{"formula": "am-InGaZnO4", "case": "Zn atom (bonded to 5 O; to 4 O without the defect; 3.75 Å from the defect) at an O vacancy holding one H (charge -1; as H on metal; the missing O was bonded to 1 In and 3 Zn; nearest metals Zn at 1.7 Å, Zn at 1.9 Å, Zn at 2.6 Å, In at 3.1 Å and Ga at 3.3 Å)", "xc": "LAK on r2SCAN geometries", "remark": "such values missed their lab check; a learned potential made the glass; metals trap two of the electrons, and in HSE06 such forms are almost never as stable as charge +1", "quadrupole coupling C_Q of ⁶⁷Zn [MHz]": -23.1}